Calculated properties

Compound  Symmetry  Theory  Volume [Å³ per atom]
cubic TlTaO3  Fd-3m  r²SCAN+rVV10  15